Formula, System, Theory, Remark, Log10 of the rate constant of the reaction from the adsorbed state in s⁻¹ (250 °C)
amorphous HfO2 with 6.7 OH/nm², "reaction O-H* + HfCl4 → O-HfCl3* + HCl at a full inhibitor layer of phenylphosphonic acid (bound by PhPO3H2 + OH* → PC6H5O3* + H* + H2O; 3.3 per nm²), less one molecule per cell,, 1.19 nm² supercell, gas pressure 10 Pa", transition-state theory on optB88-vdW//r2SCAN+rVV10, "not checked against measurements; from a constrained structure, not a true saddle; one patch of a glass that a learned potential made; the true top may be higher; with estimated vibrations", 2.3
"W (110), bare", "reaction Al(iBu)3 → Al(iBu)2* + iBu* (Al(iBu)3 = triisobutylaluminium) at a full inhibitor layer of butanethiol (bound by BuSH → C4H9S* + ½ H2; 6.1 per nm²), less one molecule per cell,, 1.48 nm² supercell, gas pressure 10 Pa", transition-state theory on rev-vdW-DF2//r2SCAN+rVV10, "not checked against measurements; from a constrained structure, not a true saddle; the inhibitors move aside, over an unknown barrier; the reference layer relaxed to a lower form; with estimated vibrations", -51.7
"Cu (111), bare", "reaction [C4H9S]* + Ru(EtCp)(dmpd) → dmpd* + [C4H9S]Ru(EtCp) (Ru(EtCp)(dmpd) = (2,4-dimethylpentadienyl)(ethylcyclopentadienyl)ruthenium) at a full inhibitor layer of butanethiol (bound by BuSH → C4H9S* + ½ H2; 6.1 per nm²), 1.48 nm² supercell, gas pressure 10 Pa", transition-state theory on rev-vdW-DF2//r2SCAN+rVV10, "not checked against measurements; a surface atom is drawn up, over an unknown barrier; an inhibitor lifts off the surface, over an unknown barrier; from a constrained structure, not a true saddle; its electronic state is in doubt; with estimated vibrations", -30.2
amorphous SiO2 with 4.1 OH/nm², "reaction O-[C3H9Si]* + AlHMe2 → O-AlHMe* + [C3H9Si]Me (AlHMe2 = hydridodimethylaluminium) at a full inhibitor layer of (dimethylamino)trimethylsilane (bound by SiMe3(NMe2) + H* → SiC3H9* + C2H7N; 2.8 per nm²), 1.45 nm² supercell, gas pressure 10 Pa", transition-state theory on HSE06-D3(BJ)//r2SCAN+rVV10, not checked against measurements; one patch of a glass that a learned potential made; the slab has a lower form; with estimated vibrations, 0.5